Measurements on Ta2O5 (phase not stated) find a band gap of 4.0 eV (n-type). We ran DD-r²SCANH on Ta₂O₅ [C2/m] (uniaxial [001] strain of +0.8%) and found that its calculated band-gap energy is 5.98 eV. When CaYLi2Ga2 [P-3m1] is calculated with HSE06, the volume is 22.7 Å³ per atom. When C5H5BrClN [Pca21] is calculated with HSE06+D3(BJ), the calculated lowest direct band-gap energy E_dir is 4.095 eV. When CuIn₆Sb₂ [P-62m] is calculated with PET-OMat-S (machine-learned potential), the ΔH_f is 0.02 eV per atom. We ran r²SCAN+D3(BJ) on Zr3PtS2Se6 [P2/m] and found that its volume is 23.8 Å³ per atom. When Ti₂Cu₃ [Cmcm] (shear strain of +4.5% between the [001] and [100] directions) is calculated with r²SCAN, the DOS near E_F (about ±0.2 eV) is 0.522 states/eV per atom, the spin polarization around the Fermi energy is 17.94 %, the largest local spin magnetic moment μ_spin is 0.584 Bohr magnetons, the energy difference ΔE with respect to the unstrained lattice is 5.288 meV atom⁻¹ and the τ is 2.750 GPa. When ferroelectric LiTaO3 [R3c] (+2% uniaxial strain along [1-100]) is calculated with TASK (remark: doubtful), the electron effective mass m* is 0.92 m₀. When Hf2Ti4AuSb [Pm] is calculated with r²SCAN, the ΔH_f is -0.37 eV per atom. When HgO [P3221] (-1.5% biaxial strain in the (10-10) plane) is calculated with vdW-DF-C09, the energy difference ΔE with respect to the unstrained lattice is 1.943 meV atom⁻¹ and the average of the two in-plane principal stresses (tension taken as positive) is -1.412 GPa. When NbW2Mo4 [C2/m] (at 16 GPa) is calculated with PBEsol, the volume is 14.9 Å³ per atom. When Y₃GaO₆ [Cmc2₁] (uniaxial [100] strain of +0.8%) is calculated with HSE06, the volume is 13.3 Å³ per atom. We ran r²SCAN on Ge₅STe₄ [R-3m] and found that its ΔH_f is -0.01 eV per atom. When MnCo₃Pt₂Ni₂ [P-4m2] is calculated with PET-OMat-S (machine-learned potential), the elastic constant C44 is 119.1 GPa, the Poisson's ratio (Hill) is 0.257, the isotropic aggregate V_P is 4.582 km s⁻¹, the transverse elastic wave velocity in the polycrystal is 2.622 km s⁻¹ and the Debye temperature from elastic constants is 374.4 K. When V₂NiRu₇Si₆ [Fmm2] (-2.25% (001) biaxial strain, out-of-plane dimension fixed) is calculated with PBEsol, the DOS near E_F (about ±0.4 eV) is 0.533 states/eV per atom, the energy difference ΔE with respect to the unstrained lattice is 26.18 meV atom⁻¹ and the average of the two in-plane principal stresses (tension taken as positive) is -15.71 GPa. We ran SOGGA on Ba₂Zn₂Sn [C2/c] and found that its DOS near E_F (about ±0.2 eV) is 0.671 states/eV per atom. When SrSn2Te3 [P-3m1] is calculated with rVV10+SOC, the hole effective mass m_h* harmonically averaged over directions is 0.146 m₀, the modulus of rigidity (Hill average) is 22.43 GPa, the VRH Young's modulus is 56.26 GPa, the elastic constant C11 is 65.69 GPa and the elastic constant C12 is 17.95 GPa. When YFeB [P4/nmm] (+3% (001) biaxial strain, out-of-plane dimension fixed) is calculated with PBEsol (remark: doubtful), the average nearest-neighbor distance ⟨d_NN⟩ is 2.283 Å, the smallest first-neighbour distance of yttrium is 2.831 Å and the longest Y–neighbour distance in the first coordination sphere is 2.882 Å. We ran PBEsol on HfTiAg [I4mm] and found that its ΔH_f is -0.09 eV per atom. We ran r²SCAN+D3(BJ)-ATM on C12H12N2Te2 [P-1] (at 1.5 GPa) and found that its calculated lowest direct band-gap energy E_dir is 1.461 eV. We ran PBEsol on Ga₄Al₂As₃Bi₃ [P3m1] (shear strain of +5.4% between the [11-20] and [0001] directions) and found that its energy difference ΔE with respect to the unstrained lattice is 5.932 meV atom⁻¹ and its τ is 1.242 GPa. When Ba₂Cu₂HfS₅ [C2/m] is calculated with HSE06, the ΔH_f is -1.62 eV per atom. When HfCuF₆ [R-3] is calculated with PBEsol+DMFT, the largest screened d-shell local moment in the paramagnetic phase is 0.960 Bohr magnetons and the largest instantaneous d-shell magnetic moment is 0.981 Bohr magnetons. We ran PBEsol on Zr3S [P6322] and found that its a is 5.841 Å, its lattice parameter c is 5.706 Å, its density is 6.024 g/cm3 and its average nearest-neighbor distance ⟨d_NN⟩ is 2.449 Å. When SnAg3Au3In5 [P3m1] is calculated with HSEsol (remark: doubtful), the DOS near E_F (about ±0.4 eV) is 0.358 states/eV per atom. We ran r²SCAN on Cu4As6N12O [I-43m] (at 3 GPa) and found that its largest local spin magnetic moment μ_spin is 0.549 Bohr magnetons. When CoPtAs [F-43m] is calculated with MS-B86bl, the ΔH_f is -0.15 eV per atom. We ran MACE-MPA-0 (machine-learned potential) on Pt₂GeSi₂ [P6₃/mmc] and found that its lowest zone-centre optic mode frequency (negative when imaginary) is 45.59 cm-1. We ran r²SCAN on SnSbSe₂ [P2₁/m] (-0.5% biaxial strain parallel to (001)) and found that its volume is 29.0 Å³ per atom. As measured, Si (Fd-3m) has a shear modulus of 63.7 GPa (300 K, sqrt(C44(C11-C12)/2) from single-crystal constants) and a Young's modulus of 170 GPa (single crystal, bulk value). We ran SevenNet-0 (machine-learned potential) on Si [P43212] and found that its modulus of rigidity (Hill average) is 18.41 GPa, its VRH Young's modulus is 48.81 GPa, its elastic constant C11 is 85.66 GPa, its elastic constant C12 is 43.00 GPa, its elastic constant C13 is 33.54 GPa and its elastic constant C33 is 49.64 GPa. When Pb₂CdS₂Se [Imm2] is calculated with PBEsol (remark: without LO-TO splitting), the maximum zone-center phonon frequency (no LO-TO splitting) is 228 cm-1. When YSc₂ZnN [P4/mmm] is calculated with PBEsol, the incompressibility is 103 GPa. When ScIrCoGe [F-43m] is calculated with WC (remark: doubtful: it includes the strain energy of another functional's geometry), the ΔH_f is -0.55 eV per atom.